Computed values

DFT-r2SCAN gives LaMgMnGe2 in No. 119 a ⟨V_Bader⟩(La) of 23.5 Å³, a ⟨V_Bader⟩(Mg) of 6.1 Å³, a ⟨V_Bader⟩(Mn) of 17.3 Å³ and a ⟨V_Bader⟩(Ge) of 28.8 Å³.
r2SCAN+rVV10 shifted to the HSE06 gap predicts that CsTlSn2F6 in Amm2 has a RI at 589 nm (along a) of 1.90, a refractive index for 589 nm light polarised parallel to the b-axis of 1.90 and an index of refraction along c at a wavelength of 589 nm of 1.82.
DFT-r2SCAN gives Pr3NiGa10 in No. 47 an electric field gradient V_zz at Ni of -2.16 ×10²¹ V/m², a η_Q(Ni) of 0.33, a Ni NQCC (absolute value) of 8.46 MHz and a position of the highest-frequency peak in the nickel NQR spectrum of 4.31 MHz.
DFT-r2SCAN predicts that ScMgZn3 in Cmcm has a ⟨V_Bader⟩(Sc) of 11.9 Å³, a ⟨V_Bader⟩(Mg) of 7.3 Å³ and a ⟨V_Bader⟩(Zn) of 22.5 Å³.
DFT-r2SCAN gives Ni2NbAl in No. 194 a m(Ni) of 0.06 Bohr magnetons.
DFT-r2SCAN predicts that ScPd2In2 in R-3m has a Sc 3d orbital occupancy per atom of 1.8, an occupied Sc 3d band centre relative to E_F of -2.34 eV, a Pd 4d orbital occupancy per atom of 9.3, an occupied Pd 4d band centre relative to E_F of -3.37 eV, an In 5s orbital occupancy per atom of 1.1 and an occupied In 5s band centre relative to E_F of -6.36 eV.
DFT-r2SCAN predicts that TiTaPdPt in No. 99 has a theoretical SOC-corrected band gap of 0.00 eV.
DFT-r2SCAN predicts that V3W in Cmcm has a mean atomic volume of 14 Å^3/atom.